Simulation summary

Si₀.₅Ge₀.₅(001)/SiO₂ heterostructure with the Si₀.₅Ge₀.₅ epitaxially strained to Si, Si atom (bonded to 1 H at 1.50 Å and 4 O at 1.68 to 1.76 Å; bonded to the added H; 3.3 Å into the amorphous SiO2 from the interface) at interstitial H (charge -1; 4.5 Å into the amorphous SiO2 from the interface) in a stack
functional: r²SCAN ΔSCF on HSE06 geometries
remark: atoms' shifts narrowly missed their lab check; one small model of the interface; the alloy is an ordered stand-in; the frozen core made Si's shifts 12% too large in test molecules; includes this model's interface dipole
Si 2p CLS vs. the mean BE in the defect-free Si₀.₅Ge₀.₅ interior: 1.87 eV

underdense amorphous InGaZnO₄ of density 5.53 g/cm³, pristine, quenched model 3
functional: r²SCAN ΔSCF
remark: such values missed their lab check; a learned potential made the glass
shift in the average binding-energy separation (O 1s minus In 3d) with respect to crystalline In₂O₃: 0.20 eV
change in the average O 1s − Ga 2p binding energy difference relative to crystalline β-Ga₂O₃: -0.21 eV
shift in the average binding-energy separation (O 1s minus Zn 2p) with respect to crystalline ZnO: -0.38 eV

Mn–La pair (neutral atoms, isolated), lowest-energy electronic solution found, interaction potential in units of the bare nucleus–nucleus Coulomb energy
functional: scalar-relativistic r²SCAN
remark: not checked against measurements
screening function Φ(R = 0.3 Å): 0.127
screening function Φ(R = 0.35 Å): 0.0995
screening function Φ(R = 0.4 Å): 0.0797
screening function Φ(R = 0.45 Å): 0.0637
screening function Φ(R = 0.5 Å): 0.0505
screening function Φ(R = 0.6 Å): 0.0325

one Li atom on free-standing graphene with a 21.8° tilt boundary of pentagons and heptagons
functional: r²SCAN+rVV10
remark: this method missed its lab check
E_bind at the most favourable binding site, free-atom reference, positive when bound: 1.84 eV
transition-state energy relative to the isolated atom, for passage through the sheet: 1.56 eV
relative energy of the deepest site (zero: Li atom in its bulk): -0.22 eV
relative energy of the pass-through transition state (zero: Li atom in its bulk): 3.18 eV
energy at the global minimum site vs. adatom on the pristine sheet: -0.46 eV
ΔE_TS for passing through the sheet (ref. adatom on pristine sheet): 2.95 eV

R-type WS₂ homobilayer with AbA AbA stacking, out-of-plane pressure of 2 GPa, stacking labeled bottom to top, anions in uppercase
functional: r²SCAN+rVV10
remark: not checked against measurements
GSFE (enthalpy) w.r.t. AbA BcB stacking: 126.48 meV per unit cell
van der Waals gap (distance between facing atomic planes): 3.472 angstrom

bare Mo(110), reaction SiMe3(NMe2) → C5H14NSi* + H* (by C-H scission; SiMe3(NMe2) = (dimethylamino)trimethylsilane), 1.12 nm² cell
functional: r²SCAN+rVV10
d_TS(C–H) of the bond cleaved in the reaction: 1.43 angstrom
lower bound on the imaginary frequency along the reaction coordinate at the transition state: 1031 cm-1
zero-point energy correction to the transition-state energy relative to the separated reactants: -0.15 eV

gaseous SiCl2I2, name: dichlorodiiodosilane
functional: binary-encounter-Bethe (BEB) theory on Hartree-Fock orbitals with an ωB97M-V threshold
remark: not checked against measurements
maximum total ionisation cross section by electron impact: 18.2 Å²
electron energy E_max at peak ionization cross section: 62 eV

amorphous HfO₂ with a surface OH density of 6.7 nm⁻², Zr atom (bonded to 3 N and 5 C, and to O of the surface) of intact adsorbed ZrCp(NMe2)3, at a coverage of 0.84/nm²
functional: PBEsol ΔSCF on r²SCAN+rVV10 geometries
remark: its lab check passed, but had no case like this; one small patch, and a learned potential made the glass; its calibration, in a metal, may not carry over; a bond of the surface opens; less sure for a transition metal in a compound
Zr 3d5/2 XPS binding energy referred to the vacuum level of the surface before adsorption and calibrated to a single measured peak: 184.96 eV

C40 niobium disilicide
functional: r²SCAN+SOC
remark: not checked against measurements
resistivity–mean free path product for transport along a, constant-λ approximation: 20.2 ×10⁻¹⁶ Ω m²
ρ₀λ product along c (constant mean free path approximation): 20.2 ×10⁻¹⁶ Ω m²
direction-averaged ρ₀λ product (constant mean free path approximation): 20.2 ×10⁻¹⁶ Ω m²

amorphous In-Ga oxide (In:Ga = 1:2), In atom (bonded to 5 O at 2.08 to 2.25 Å), defect-free, quenched sample 2
functional: r2SCAN
remark: such values missed their lab check, which had only other elements; a learned potential made the glass
quadrupole coupling constant C_Q of ¹¹⁵In: -255 MHz
asymmetry η_Q of the quadrupole coupling tensor: 0.41

Mg at the coincidence interface of Mo(110) with Ti-terminated TiN(111), substituting on the most compressed Mo site, one solute atom per 0.98 nm², matched at 14:13 surface cells, rotated by 0.8°, TiN strained by 0.2% and -2.7%
functional: r2SCAN
remark: not checked against measurements; an idealized interface, with no sites tried inside the TiN
segregation energy from substitutional solution in bulk molybdenum (negative when the solute is bound): 0.30 eV

clean (110) surface of RuAl, Si atom (bonded to O and 3 C) of intact adsorbed SiMe3(OMe), at a coverage of 1.00/nm²
functional: RPBE ΔSCF on r²SCAN+rVV10 geometries
remark: its lab check passed, but had no case like this; at best metastable, as a reacted form is lower; the hole is probably overscreened in this small cell
Si 2p3/2 core-electron binding energy (CEBE) from E_F on a scale anchored to one measured line: 101.45 eV

hydroxylated α-Al₂O₃(0001) surface with 15.3 bridging OH groups per nm², cell's unreacted O-H bonds (15, held in place) around the step O-H* + Hf(MeCp)2Me(OMe) → O-Hf(MeCp)2(OMe)* + CH4, cell area 1.4 nm²
functional: PBEsol Born charges
remark: not checked against measurements; the product may have lower forms; rough, from few k-points
total IR absorption intensity of these bonds' stretches in the step's product state (E-field along the surface normal): 75 km/mol

a-InGaO (In:Ga = 2:1), O atom (neighbours Ga at 1.93 Å (which has 5 O), In at 2.11 Å (6 O), In at 2.18 Å (5 O); 1.87 Å from the defect) at an O vacancy (charge +2; the missing O was bonded to 3 In and 1 Ga; nearest metals Ga at 2.1 Å, In at 2.2 Å, In at 2.6 Å, In at 2.6 Å and Ga at 3.3 Å)
functional: HSE06 ΔSCF on r²SCAN geometries
remark: not checked against measurements; a learned potential made the glass; without the cell's charged background, about 0.2 eV higher per unit of positive charge
O 1s BE shift vs. mean O BE of the defect-free film: 0.47 eV

CuAl in C2/m, aluminum vacancy, Al(4i) site with d_NN = 2.43 Å (to Cu), cell angle β = 125°
functional: LAK + defect scattering theory
remark: not checked against measurements
direction-averaged residual resistivity per atomic percent in the dilute limit: 10.1 μΩ cm per at.%

CH₂N* dissociation into HCN* and H* on the Si-terminated C49-TiSi₂(021) surface (a < c < b)
functional: rev-vdW-DF2
TS C···H distance (bond cleavage): 1.67 angstrom
magnitude of the imaginary vibrational wavenumber at the saddle point, slab kept rigid: 831 cm-1
q_Bader(ads) at the TS: -2.10 e
ΔZPE‡ (forward): -0.15 eV

wurtzite gallium(III) nitride in P6₃mc, titanium-on-gallium substitution, net charge +1 e
functional: HSE06
remark: from a small supercell, whose images affect the defect strongly
nearest-neighbor Ti–N distance (4 N atoms): 1.92 angstrom
spring constant along the Ti–N axis for each of the 4 nearest N atoms: 12.1 eV/Å²

(0001) face of α-quartz (SiO₂) carrying 9.7 geminal silanol groups per square nanometre, ordered monolayer of the silanetriol C6H7F9O3Si (O-H* + R-Si(OH)3 → O-Si(OH)2R* + H2O, R = 1H,1H,2H,2H-perfluorohexyl)
functional: optB88-vdW on rev-vdW-DF2 geometries
remark: this kind of calculation missed its lab check; the silanes aren't cross-linked
preferred areal density based on per-molecule energy (2.44 versus 3.25): 2.44 molecules/nm²

fluorinated (101̄0)-oriented wurtzite ZnO, fluorine areal density 11.9×10¹⁴ cm⁻², ligand transfer F* + TiCl4 → Cl* + TiFCl3, which hands Cl to a top Zn atom (originally bonded to 4 F and 1 O), 1.34 nm² surface cell
functional: r²SCAN+rVV10
remark: this method missed its lab check on barriers; a higher saddle may lie on the way; a ligand has nearly transferred in the adsorbed state; a lower path may exist; includes a rearrangement after desorption; the barrier may be largely the molecule's release from another site; the saddle covers only part of the step; the surface is metastable, as it has a lower form
overall barrier height with desorption, max(E_j − E_i) for state j after state i: 0.96 eV

coherently strained Co on V(100)
functional: RPBE
remark: the same calculation in r2SCAN+rVV10 missed its lab check on wetting; the slab's magnetism may be an artefact
energy cost per film atom of growing monolayer 1 from strain-free bulk metal (negative when wetting is favoured): -0.29 eV
energy cost per atom of growing monolayer 2 from strain-free bulk metal: 0.17 eV
energy cost per atom of growing monolayer 3 from strain-free bulk metal: 0.02 eV
excess surface energy of the monolayer-covered substrate over the bare substrate, bulk-metal reference: -0.51 J m⁻²
E_b per atom at 1 ML vs. free atoms (positive = bound): 4.64 eV
energy cost per atom of placing the first monolayer in the second layer, with the substrate's top layer above it: 0.22 eV

orthorhombic (Pca2_1) Hf₀.₅Zr₀.₅O₂(001) ferroelectric capacitor with W(110) electrodes at zero bias, 8 cation planes thick, ordered alloy, bcc W strained to fit the film, abrupt single-domain model, polarization counted from cubic fluorite, with Nb in place of all the outermost cations and 1/2 O added for each outermost cation at its top interface, at the bottom electrode
functional: TASK on r²SCAN+rVV10 geometries
remark: the same calculation in r2SCAN+rVV10 missed its lab check; includes any change in the interface's bonding
Φ_n(P away from electrode) − Φ_n(P toward electrode): -0.42 eV

gas-phase reaction Zn(iBu)Cl → ZnHCl + Me2C=CH2
functional: transition-state theory on ωB97M-V//PBE0-D3(BJ)
remark: not checked against measurements
log10 of the high-pressure-limit rate constant in s⁻¹ at 200 °C: -9.0
log10 of the high-pressure-limit rate constant in s⁻¹ at 300 °C: -5.1
log10 of the high-pressure-limit rate constant in s⁻¹ at 400 °C: -2.3

BPSG oxide with atomic ratios B/Si = 3/14 and P/Si = 2/14 (simulation cell Si₂₈B₆P₄O₇₅), reaction B-O + H2O → B-OH + H-O of one molecule with one B-O bond, attack on the B of one BO3 unit, at a 1.36 Å bond selected for a low-lying product, leaving O shared by 1 B and 1 Si at an angle of 149°
functional: rev-vdW-DF2 on r²SCAN+rVV10 geometries
remark: not checked against measurements; the glass is a bond-switching model
energy of the pre-reaction complex relative to the gas-phase molecule and the bare glass: -0.50 eV

threefold-coordinated Ga with a dangling bond, bonded to two Sb and one O, near the interface of Al₂O₃ on the Ga-terminated GaSb(001) surface, 0.2 Å into the GaSb from interface 1, the upper cation-terminated (001) face of GaSb against Al2O3, total charge 0, reaction: Ga• + H2 → Ga-H + H
functional: r²SCAN + transition-state theory with a kT/h prefactor
remark: one path at one site in one model; the released atom ends up bonded, not free; not checked against measurements
log10 k_f (k_f in s⁻¹, ZPE-corrected) at 125 °C: -1.7
log10 k_f (k_f in s⁻¹, ZPE-corrected) at 400 °C: 4.5